triclinic ZnSb (zinc monoantimonide) [P-1, no. 2] by mBEEF → computed band gap 0.00 eV [experiment: ZnSb (Pbca): band gap 0.56 eV (298 K, from conductivity slope or optical absorption edge, not stated which)]
tetragonal Rh2LaSrN2 [P-4m2, no. 115] by DFT (LDA) → average DOS within approximately ±0.2 eV of the Fermi level 0.354 states/eV per atom
tetragonal AuRhSr2N [P4/mmm, no. 123] by DFT (r2SCAN) → ab-plane electron-phonon resistivity at 300 K 22.30 uOhm cm, c-axis resistivity due to electron-phonon scattering at 300 K 3.310 uOhm cm, e-ph coupling constant 0.166, 300 K electron mean free path 19.11 nm
orthorhombic In2B2AsSb3 [Pmm2, no. 25] by PET-OMAD-S (machine-learned potential) → shear modulus (VRH average) 26.96 GPa, aggregate Young's modulus Y (VRH) 71.19 GPa, Poisson's ratio (Hill) 0.320, empirical Vickers hardness estimate 4.071 GPa, polycrystalline longitudinal sound velocity 4.111 km s⁻¹, transverse acoustic velocity v_T in polycrystalline form 2.114 km s⁻¹
Sr2NiAuP2 [P-6m2] by DFT-PBEsol → wavenumber of the lowest-lying optical phonon at the Brillouin zone centre (negative if imaginary) 69.67 1/cm
monoclinic LuY3B4 [Cm, no. 8], ε_biax = +1.6% in the (001) plane by DFT (r2SCAN) → a-axis length 7.179 Å, lattice parameter b 6.468 Å, c-axis length 6.591 Å, D_calc 5.469 g/cc, ⟨d_NN⟩ 2.163 Å, min. Y–1NN distance 2.611 Å
monoclinic SnBaS3 [C2/m, no. 12] by SevenNet-l3i5 (machine-learned potential) → enthalpy of formation -1.07 eV per atom
orthorhombic RbHS (rubidium bisulfide) [Cmcm, no. 63], relaxed at 3 GPa from an Ama2 cell by PET-OMat-S (machine-learned potential) → enthalpy relative to the Cmcm phase 0.030 meV atom⁻¹
monoclinic PtS2O8 [C2/m, no. 12] by GW (G0W0@HSE06) → computed band gap 5.21 eV
tetragonal Mg4RbSb3 [P4/mmm, no. 123] by DFT (r2SCAN) → electron effective mass m* 0.37 m₀
rhombohedral Pt3PdNi2Sb6 [R-3, no. 148] by DFT (r2SCAN) → D_calc 10.86 g/cc, ⟨d_NN⟩ 2.671 Å, a-axis length 7.104 Å, c-axis length 16.16 Å, Ni–neighbour distance averaged over the 8 closest atoms 2.673 Å, Pd–neighbour distance averaged over the 8 closest atoms 2.741 Å
HfFeIrAl [F-43m] by DFT-PBEsol → enthalpy of formation -0.74 eV per atom